First-principles data

At the r²SCAN level, Pd3Tl2P (space group Cmcm) shows a volume of 18.8 Å³/atom.
According to RPBE, the (001) surface plane of Co5B2P (space group I4/mcm) (remark: relaxed again to a c axis 7% longer than its try's) has an adsorption energy of N by RPBE of -0.45 eV.